harmonic transition-state theory on rev-vdW-DF2 predicts that the decomposition of surface-bound Si₂H₆ to surface-bound SiH₃SiH₂ and H on Mo(110) with 10.7 coadsorbed O atoms per nm² (supercell area of 1.12 nm²) (remark: this method missed its lab check on clean surfaces' barriers; the layer rearranges into a higher form than its reference, and a lower one may exist; an adsorbate has partly split; an adsorbed state may be short-lived; it may split as it lands; the layer has a lower arrangement that the search missed; the barrier may be too low, as DFT didn't follow the whole path) has a log10 kf(200 °C) in s⁻¹ of 9.0, a log10 kf(300 °C) in s⁻¹ of 9.8 and a log10 kf(400 °C) in s⁻¹ of 10.4. ωB97M-V//ωB97X-D3(BJ) predicts that the In(OH)⁻ + H dissociation channel of electron attachment to an isolated InH(OH) molecule (remark: not checked against measurements) has a 0 K thermochemical limit for the reaction of 0.86 eV.